First-principles data

formula, space group, case, functional, remark, electron affinity (EA) [eV], measured
α-NaVO3, C2/c, "(001) surface, 8.3 Å film", DFT-PBEsol, -, 4.23, -
tetragonal SiS2, I-42d, "(110) surface, 9.7 Å film", HSEsol, -, 4.04, -
MgLiP, P-62m, "(10-10) surface, 17.0 Å film", DFT-PBE, -, 3.36, -
Li2GaAlO4, C2/m, "(010) face, 5.7 Å thick", DFT-PBEsol, -, 3.10, -
ε-molybdic anhydride, -, "two-dimensional crystal, 2 layers thick", rev-vdW-DF2, -, 6.99, MoO3 (Pnma): electron affinity = 6.4 eV
Al2GaP2As, P3m1, "(11-20) face, 5.9 Å thick", DFT-PBE, -, 4.99, -
aluminum(III) oxide, R3m, "(11-20) face, 6.0 Å thick", DFT-PBEsol, -, 2.70, Al2O3 (amorphous): electron affinity = 3 eV
ZrSSe, -, two-dimensional crystal, DFT (r2SCAN), -, 5.27, -
MgZnSe2, P3m1, "(11-20) surface, 4.1 Å film", AM05, -, 3.11, -
Ge4S5Se3, -, sheet, hybrid DFT (HSE06), "doubtful: the step to a band edge, which was taken from another method's bands, may not hold here", 5.40, -
ordered InSe0.5S0.5, P6_3mc, "two-dimensional crystal, 3 layers thick", HSE06@PBE, doubtful, 4.32, -
InGaAlP3, P3m1, "(11-20) face, 8.0 Å thick", HSE06@PBE, -, 3.82, -